Q: What does HSE give for cubic potassium osmium niobium oxide K2OsNbO6 (Fm-3m, cubic)?
A: The formation energy is -1.93 eV per atom.

Q: What does r²SCAN+rVV10 give for monoclinic La-Rh-Cu-Zn compound LaRhCuZn (P2/m, monoclinic)?
A: The volume is 18.0 Å³ per atom.

Q: What does r²SCAN+U give for Li6FeCr(CO3)2(PO4)2 (Pm)?
A: The magnetic moment is 0.00 μB per atom.

Task: estimate the r²SCAN+rVV10 result for monoclinic scandium selenide Sc4Se5 (C2/m, monoclinic).
Answer: density 4.85 g/cm³, energy above competing phases -2 meV/atom, cohesive energy 5.34 eV/atom and states at Fermi level 0.41 per eV per atom

Task: estimate the r²SCAN+rVV10 result for rhombohedral AlSbO3S (R-3, rhombohedral).
Answer: volume 18.0 Å³ per atom

Task: estimate the HSE result for triclinic lithium niobium oxide Li11Nb12O36 (P1, triclinic).
Answer: theoretical band gap 2.37 eV

Task: estimate the r²SCAN+rVV10 result for cubic Fe-Ni-Pd-Al compound Fe3NiPd4Al8 (Pm-3m, cubic).
Answer: bulk modulus 160 GPa

Q: What does r²SCAN give for hexagonal yttrium oxide Y3O5 (P6_3/mcm, hexagonal)?
A: The largest atomic moment is 0.36 μB, the magnetisation is 0.00 T and the lead of parallel spins over the best other order is -45 meV per magnetic atom.

Q: What does r²SCAN give for FeAl2Sb3 (P3m1)?
A: The shear modulus is 22 GPa and the Young's modulus is 57 GPa.

Q: What does r²SCAN give for MnCo2Ga4 (P4/mmm)?
A: The density is 8.04 g/cm³, the cohesive energy is 3.59 eV/atom and the states at Fermi level is 0.335 per eV per atom.

Task: estimate the r²SCAN result for cubic Be2C (beryllium carbide) (Fm-3m, cubic).
Answer: theoretical band gap 1.53 eV

Q: What does r²SCAN give for tetragonal Fe-Pd-Be compound FePd2Be3 (P4/mmm, tetragonal)?
A: The shear modulus is 75 GPa and the Young's modulus is 196 GPa.